Simulation summary

amorphous InGaZnO₄ quenched at 3 K/ps, O atom (of a hydroxyl; neighbours In at 2.19 Å (which has 5 O), In at 2.19 Å (6 O), In at 2.30 Å (5 O); H at 0.974 Å; 0.97 Å from the defect) at an O vacancy holding two H (charge +2; as one H on metal and a hydroxyl; the missing O was bonded to 2 In and 1 Zn; nearest metals In at 2.1 Å, Zn at 2.1 Å, In at 2.2 Å, Ga at 2.9 Å and Zn at 3.4 Å) by HSE06 on r2SCAN geometries (remark: such values missed their lab check; a learned potential made the glass) → quadrupole coupling C_Q of ¹⁷O -5.61 MHz, field-gradient asymmetry η 0.25